RbKBr2 (R-3m)
functional: r2SCAN+rVV10
⟨V_Bader⟩(Rb): 29.3 Å3
⟨V_Bader⟩(K): 22.3 Å3
⟨V_Bader⟩(Br): 48.5 Å3

CsGd2CuSe3S (Cmcm)
functional: r2SCAN+rVV10
occupation n_5p per Cs atom: 6.0
barycentre of the filled part of the Cs 5p band referenced to the valence band edge Ev: -8.06 eV
occupation n_5d per Gd atom: 1.8
occupation n_4f per Gd atom: 7.1
barycentre of the filled part of the Gd 4f band referenced to the valence band edge Ev: -5.04 eV
occupation n_3d per Cu atom: 9.7

C₁₀H₈N₆O₇ (P-1, No. 2)
functional: HSE06 hybrid DFT
calculated band gap Eg: 2.7 eV

HgMnGa₄S₈ (mercury manganese gallium sulfide) (P-4, No. 81)
functional: r2SCAN meta-GGA
E above hull: 1 meV atom⁻¹
cohesion energy: 3.56 eV/atom
ρ: 4.19 g/cm^3
ΔEf with SOC: -0.799 eV/atom

YMgInS₄ (yttrium magnesium indium sulfide) (Imma, No. 74)
functional: r2SCAN meta-GGA
bulk elastic modulus: 71 GPa

BaAgCr₂O₈ (barium silver chromium oxide) (P-1, No. 2)
functional: r2SCAN meta-GGA
occupation n_2p per O atom: 4.7
barycentre of the filled part of the O 2p band referenced to the valence band edge Ev: -2.82 eV

Rb₂TeS₄ (C2/m, No. 12)
functional: r2SCAN+rVV10 shifted to the HSE06 gap
calculated absorption onset relative to the band gap: 0.10 eV
absorption threshold for vertical transitions at α = 10 μm⁻¹: 2.64 eV
linear absorption coefficient (direct transitions, 589 nm): 0.00 per μm
ideal solar cell efficiency for a 0.5 μm thick absorber with direct absorption only: 12.4 %

C₉H₁₆Cl₂NO₈Pr (P-1, No. 2)
functional: r2SCAN+rVV10
occupation n_2p per C atom: 2.6
barycentre of the filled part of the C 2p band referenced to the valence band edge Ev: -4.97 eV
occupation n_2p per O atom: 4.8
barycentre of the filled part of the O 2p band referenced to the valence band edge Ev: -3.37 eV
occupation n_3p per Cl atom: 5.6
barycentre of the filled part of the Cl 3p band referenced to the valence band edge Ev: -0.55 eV